Simulation summary

Compound; Case; Theory; Remark; Isotropic ²⁷Al HFCC [MHz]; b(²⁷Al) = (A∥ − A_iso)/2 [MHz]
aluminum nitride (AlN); defect pair of a Zr atom occupying an Al lattice site and a Mg atom occupying an Al lattice site, charge -1, spin 1/2, about Cs symmetry, nucleus: Al with 4 N at 1.86 to 1.91 Å, 3.3 Å from the atom with the most spin, mean of 2 alike; r2SCAN on HSE06 geometries; the isotropic part lacks core polarization; 12.3; 1.27